Simulation summary

Q: What does r2SCAN molecular dynamics give for the recoil ejection of SiF from the surface of initially bare Si(100), with buckled dimers (p(2×2)), then modified (added HF: 3.4 per nm²) (kick along the outward normal to the group SiF as a whole, which has 3 Si-Si bonds to the surface and whose Si lies 1.51 Å below the highest atom, 1.18 nm² cell at 0 K) (remark: this method missed its lab check on differences between elements' cohesive energies; the threshold for a recoil of one of its atoms alone could be quite different)?
A: The threshold recoil energy is 8.44 eV and the threshold recoil energy divided by the unrelaxed removal energy is 1.32.